Ba₂CrKO₁₂Ru₂SrTi in Cmme by r2SCAN+U → density 6.06 g/cm³, energy above competing phases 50 meV/atom
(103) La₂MgMn₂N₂P₂ surface in I4/mmm by DFT-r2SCAN → surface energy 1.1 J/m2
Ti₂Mn₄AlSi (titanium manganese aluminum silicide) in P4/mmm, (001) face by DFT-r2SCAN → surface energy 1.7 J/m2
NaCoH₄ (sodium cobalt hydride) in Cmcm by DFT-r2SCAN → formation energy -0.1 eV/atom
SiSeF8 in P212121 by r2SCAN+rVV10 → magnetic moment 0.0 μB/atom
CuIr₃O₈ (copper iridium oxide) in Immm by DFT-r2SCAN → formation energy -0.9 eV/atom
AgAuSe2 in P42/mmc by DFT-r2SCAN → formation energy -0.1 eV/atom
WAl₂As₄ (tungsten aluminum arsenide) in P1 by r2SCAN+rVV10 → largest atomic moment 0.39 μB, magnetisation 0.00 T, size of the spin polarisation at Fermi level 0.00 %
Hf-Os-Ir-Ga compound HfOsIrGa in F4̄3m by r2SCAN+rVV10 (remark: without spin-orbit coupling) → computed band gap 0.1 eV
Hf2PtAl in Amm2 by DFT-r2SCAN → volume 19 Å³/atom
GaTcO₄ (gallium technetium oxide) in I4₁md by DFT-r2SCAN → volume 10 Å³/atom
Nb2VSe6S3 in P21/m by r2SCAN+D4 (remark: the magnetic order is undecided) → largest atomic moment 1.03 μB, magnetisation 0.00 T, size of the spin polarisation at Fermi level 0.00 %, lead of parallel spins over the best other order -3 meV per magnetic atom